{"formula": "Cu₂Te₂I", "sg": "#71", "xc": "r²SCAN+rVV10, for the best-conducting or the mean polarisation", "energy of the first plasmon for the polarisation of highest conductivity or averaged over polarisations [eV]": 6.71}
{"formula": "Ni₃S₈", "sg": "#148", "case": "wavelength: 633, thickness: 200", "xc": "r²SCAN, for the best-conducting or the mean polarisation", "remark": "above a zero of ε1 at 0.76 eV that is too damped to count", "energy of the first plasmon for the polarisation of highest conductivity or averaged over polarisations [eV]": 22.11}
{"formula": "Lu2NiZn", "sg": "Fm-3m", "xc": "r²SCAN, for the best-conducting or the mean polarisation", "energy of the first plasmon for the polarisation of highest conductivity or averaged over polarisations [eV]": 14.31}
{"formula": "In₃SbTe₂", "sg": "#164", "xc": "r²SCAN, for the best-conducting or the mean polarisation", "remark": "above a zero of ε1 at 1.40 eV that is too damped to count", "energy of the first plasmon for the polarisation of highest conductivity or averaged over polarisations [eV]": 14.08}
{"formula": "LiRhAl₂", "sg": "#225", "xc": "r²SCAN, for the best-conducting or the mean polarisation", "remark": "above a zero of ε1 at 2.32 eV that is too damped to count", "energy of the first plasmon for the polarisation of highest conductivity or averaged over polarisations [eV]": 18.61}
{"formula": "BaPd₃P", "sg": "#129", "xc": "r²SCAN, for the best-conducting or the mean polarisation", "remark": "above a zero of ε1 at 0.92 eV that is too damped to count", "energy of the first plasmon for the polarisation of highest conductivity or averaged over polarisations [eV]": 11.83}
{"formula": "K₂Sr₂Pt", "sg": "#166", "xc": "r²SCAN+rVV10, for the best-conducting or the mean polarisation", "energy of the first plasmon for the polarisation of highest conductivity or averaged over polarisations [eV]": 4.21}
{"formula": "PtAuGa₄", "sg": "#123", "xc": "r²SCAN, for the best-conducting or the mean polarisation", "energy of the first plasmon for the polarisation of highest conductivity or averaged over polarisations [eV]": 14.90}
{"formula": "HfTa15O35", "sg": "P1", "case": "wavelength: 633, thickness: 10", "xc": "r²SCAN, for the best-conducting or the mean polarisation", "energy of the first plasmon for the polarisation of highest conductivity or averaged over polarisations [eV]": 2.15}
{"formula": "SrNi₂Sb₂", "sg": "#139", "xc": "r²SCAN+rVV10, for the best-conducting or the mean polarisation", "energy of the first plasmon for the polarisation of highest conductivity or averaged over polarisations [eV]": 2.47}
{"formula": "MgCd", "sg": "Pm-3m", "xc": "r²SCAN+rVV10, for the best-conducting or the mean polarisation", "energy of the first plasmon for the polarisation of highest conductivity or averaged over polarisations [eV]": 9.06}
{"formula": "Y₂Pt₂Pb", "sg": "#127", "xc": "r²SCAN, for the best-conducting or the mean polarisation", "energy of the first plasmon for the polarisation of highest conductivity or averaged over polarisations [eV]": 10.44}
{"formula": "shandite-type Ni₃Sn₂S₂", "xc": "r²SCAN+rVV10, for the best-conducting or the mean polarisation", "remark": "above a zero of ε1 at 2.63 eV that is too damped to count", "energy of the first plasmon for the polarisation of highest conductivity or averaged over polarisations [eV]": 18.60}
{"formula": "Na₆HCl₃", "sg": "#99", "xc": "r²SCAN, for the best-conducting or the mean polarisation", "energy of the first plasmon for the polarisation of highest conductivity or averaged over polarisations [eV]": 1.37}
{"formula": "CaY₂S₃", "sg": "#164", "xc": "r²SCAN, for the best-conducting or the mean polarisation", "energy of the first plasmon for the polarisation of highest conductivity or averaged over polarisations [eV]": 2.57}
{"formula": "Sr₂Bi₂IBr", "sg": "#129", "xc": "r²SCAN, for the best-conducting or the mean polarisation", "energy of the first plasmon for the polarisation of highest conductivity or averaged over polarisations [eV]": 2.60}
{"formula": "LiCaAl", "sg": "#62", "xc": "r²SCAN, for the best-conducting or the mean polarisation", "remark": "above a zero of ε1 at 0.44 eV that is too damped to count", "energy of the first plasmon for the polarisation of highest conductivity or averaged over polarisations [eV]": 11.13}
{"formula": "MgPd₄Al₂Si", "sg": "#123", "xc": "r²SCAN, for the best-conducting or the mean polarisation", "energy of the first plasmon for the polarisation of highest conductivity or averaged over polarisations [eV]": 17.99}
{"formula": "MgPd4Ga3", "sg": "Im-3m", "xc": "r²SCAN, for the best-conducting or the mean polarisation", "energy of the first plasmon for the polarisation of highest conductivity or averaged over polarisations [eV]": 12.95}
{"formula": "CaTl₅PbH", "sg": "#129", "case": "wavelength: 633, thickness: 10", "xc": "r²SCAN+rVV10, for the best-conducting or the mean polarisation", "energy of the first plasmon for the polarisation of highest conductivity or averaged over polarisations [eV]": 10.11}
{"formula": "CaLuBe₂B₂", "sg": "#187", "xc": "r²SCAN, for the best-conducting or the mean polarisation", "energy of the first plasmon for the polarisation of highest conductivity or averaged over polarisations [eV]": 3.69}
{"formula": "Heusler MgPd₂In", "xc": "r²SCAN, for the best-conducting or the mean polarisation", "remark": "above a zero of ε1 at 2.78 eV that is too damped to count", "energy of the first plasmon for the polarisation of highest conductivity or averaged over polarisations [eV]": 11.99}
{"formula": "LuPtZn", "sg": "#62", "case": "wavelength: 633, thickness: 10", "xc": "PBEsol, for the best-conducting or the mean polarisation", "remark": "above a zero of ε1 at 3.24 eV that is too damped to count", "energy of the first plasmon for the polarisation of highest conductivity or averaged over polarisations [eV]": 14.26}
{"formula": "Pt3Ga2Al4", "sg": "P-3m1", "xc": "r²SCAN, for the best-conducting or the mean polarisation", "energy of the first plasmon for the polarisation of highest conductivity or averaged over polarisations [eV]": 17.28}
{"formula": "RbWO₂F₂", "sg": "#123", "xc": "r²SCAN+rVV10, for the best-conducting or the mean polarisation", "energy of the first plasmon for the polarisation of highest conductivity or averaged over polarisations [eV]": 2.32}
{"formula": "YZrN₂", "sg": "#166", "xc": "r²SCAN, for the best-conducting or the mean polarisation", "energy of the first plasmon for the polarisation of highest conductivity or averaged over polarisations [eV]": 2.38}
{"formula": "BaAc₂Te₃S₃", "sg": "#59", "xc": "r²SCAN+rVV10, for the best-conducting or the mean polarisation", "energy of the first plasmon for the polarisation of highest conductivity or averaged over polarisations [eV]": 2.63}
{"formula": "LiNb₂O₅", "sg": "#63", "xc": "r²SCAN, for the best-conducting or the mean polarisation", "energy of the first plasmon for the polarisation of highest conductivity or averaged over polarisations [eV]": 2.17}
{"formula": "Y4SbTe3", "sg": "Pm-3m", "xc": "r²SCAN, for the best-conducting or the mean polarisation", "remark": "above a zero of ε1 at 1.72 eV that is too damped to count", "energy of the first plasmon for the polarisation of highest conductivity or averaged over polarisations [eV]": 15.89}
{"formula": "SrHg2Tl", "sg": "P4/mmm", "xc": "r²SCAN, for the best-conducting or the mean polarisation", "energy of the first plasmon for the polarisation of highest conductivity or averaged over polarisations [eV]": 7.45}
{"formula": "SrMgBiSb", "sg": "#129", "xc": "r²SCAN, for the best-conducting or the mean polarisation", "energy of the first plasmon for the polarisation of highest conductivity or averaged over polarisations [eV]": 1.83}
{"formula": "Ti₂Ag₂Al", "sg": "#139", "case": "wavelength: 300, thickness: 10", "xc": "PBEsol, for the best-conducting or the mean polarisation", "remark": "above a zero of ε1 at 1.49 eV that is too damped to count", "energy of the first plasmon for the polarisation of highest conductivity or averaged over polarisations [eV]": 12.23}